Cd4S3Te3Zn2 [P1], Ag_{Cd} (site 3 of 4), site fraction 1/8 by DFT (PBEsol) => computed largest energy gap near the Fermi level 0.206 eV, computed E_LUMO − E_HOMO 0.000 eV